Calculated properties

α-Pt$_2$Si by the learned potential PET-MAD (at r2SCAN's structures) → formation energy by a learned potential -0.755 eV per atom, height above the mixture of other formulas by a learned potential -122 meV per atom, pressure by a learned potential at DFT's cell 0.4 GPa; vs measured: formation enthalpy -213.4 kJ/mol
Fe2IrSi (F-43m) by the learned potential PET-OMATPES (at r2SCAN's structures) → formation energy by a learned potential -0.372 eV per atom, height by a learned potential above the mixture, or above the other try -5 meV per atom, pressure by a learned potential at DFT's cell 1.7 GPa
pyrochlore Gd$_2$Zr$_2$O$_7$ by the learned potential PET-OMATPES (at r2SCAN's structures) → formation energy by a learned potential -3.828 eV per atom, height by a learned potential above the mixture, or above the other try 18 meV per atom, pressure by a learned potential at DFT's cell -0.1 GPa
Zr$_3$Pt$_3$Sb$_4$ (I$\bar{4}$3d, no. 220) by the learned potential PET-MAD (at r2SCAN's structures) → formation energy by a learned potential -0.902 eV per atom, height by a learned potential above the mixture, or above the other try 19 meV per atom, pressure by a learned potential at DFT's cell -0.3 GPa
WNi$_4$P$_2$ (P4$_2$/mnm, no. 136) by the learned potential PET-OMATPES (at r2SCAN's structures) → formation energy by a learned potential -0.343 eV per atom, height by a learned potential above the mixture, or above the other try 90 meV per atom, pressure by a learned potential at DFT's cell -0.3 GPa